Cs2MgCl4 in No. 139 / PBEsol / static dielectric constant ε0 6.9